HSE06 gives Mn₂Fe₂PtNi₃ in #12 (remark: doubtful: it includes the strain energy of another functional's geometry) an E_form of -0.13 eV atom⁻¹.
LDA gives MgCd₃S₃Se in #47 (+1.5% biaxial strain in the (100) plane) a N(E) within ~0.2 eV of EF of 0.089 states/eV per atom.
EV93 predicts that V₃Fe₂ in #123 has a N(E) within ~0.2 eV of EF of 1.112 states/eV per atom, a spin polarisation near the Fermi level of 44.06 % and a maximum site-projected spin moment of 1.202 Bohr magnetons.
LAK predicts that YScGaN₃ in #44 (at 7.5 GPa) has a mean atomic volume of 11.8 Å^3/atom.
r²SCAN predicts that Ge₅CdSe₄Te₂ in #25 has a power reflection coefficient at 589 nm of 55.59 %, a n at 589 nm of 3.912, a k (589 nm) of 3.333, a n at 193 nm of 0.951 and a k (193 nm) of 2.110.
HSE06 predicts that SrLi₂Au₂Al₂ in #166 (on the lattice of SrMg2Au2Al2) has an elastic stiffness coefficient c33 of 21.32 GPa, an elastic stiffness coefficient c44 of 3.28 GPa, a Hill-averaged Poisson ratio of 0.364, a longitudinal acoustic velocity (polycrystalline average) of 2.666 km/s, a polycrystalline transverse sound velocity of 1.234 km/s and a Debye temperature ΘD from the average sound velocity of 146.4 K.
WC gives Sr₂Ca₂SiGe in #74 (-1.5% biaxial strain in the (001) plane) a calculated minimum direct band gap of 0.373 eV.
PBEsol gives Fr₂KAlCl₆ in #225 a conduction-band effective mass of 0.38 m_0.
r²SCAN predicts that SrZrSe₃ in #62 has a calculated minimum direct band gap of 0.479 eV.
EV93 predicts that CaUSi₄ in #51 (remark: not the ground state) has a calculated band gap Eg of 0.00 eV.
rVV10 gives C₅H₃Br₂N in #42 a calculated band gap Eg of 3.23 eV.
r²SCAN gives Ti₈FeCo₃In₄ in #1 a longest In bond length in the first coordination shell of 3.155 Å.
PET-OMat-S (machine-learned potential) predicts that Rh₃Al₃Si in #166 has an elastic stiffness coefficient c44 of 46.79 GPa, a Hill-averaged Poisson ratio of 0.361, a longitudinal acoustic velocity (polycrystalline average) of 6.015 km/s, a polycrystalline transverse sound velocity of 2.809 km/s and a Debye temperature ΘD from the average sound velocity of 383.6 K.
LDA predicts that Co₂TiSi₂ in #139 has a mean atomic volume of 12.2 Å^3/atom.
r²SCAN predicts that YGaN2 in R-3m has a conduction-band effective mass of 0.43 m_0.
HISS predicts that C12H24N2S2 in P-1 (at 1.5 GPa) has a calculated band gap Eg of 3.29 eV.
r²SCAN gives PtNi3Ge4 in Pm (+1.5% uniaxial strain along [010]) a N(E) within ~0.2 eV of EF of 0.317 states/eV per atom, a strain energy of 1.199 meV/atom and a uniaxial stress (tension positive) of 1.833 GPa.
PBEsol gives TaRu₄Au in #216 a crystallographic density Dx of 14.37 g cm⁻³, a mean nearest-neighbor separation of 2.658 Å, a unit-cell parameter a of 7.124 Å and a mean distance between the ruthenium site and the 6 closest atoms of 2.519 Å.
r²SCAN gives Ru₃Ag₂Co₂ in #12 a magnetic moment of 0.70 μB per atom.
PBEsol gives In₃GaAl₃N₇ in #160 a conduction-band effective mass of 0.12 m_0.
PBEsol+D3(BJ) predicts that Sn₂ZnO₂Cl₂ in #12 has a calculated minimum direct band gap of 2.479 eV.
PBEsol gives AgNaIn₂S₄ in #121 (remark: without LO-TO splitting) a highest phonon wavenumber at q = 0 (without LO–TO splitting) of 312 1/cm.
r²SCAN gives Ru₃Ir₂Ni₂ in #166 a calculated band gap Eg of 0.00 eV.
r²SCAN gives Pb₄STe₃ in #123 (-1% uniaxial strain along [001]) a strain energy of 1.301 meV/atom and a uniaxial stress (tension positive) of -1.257 GPa.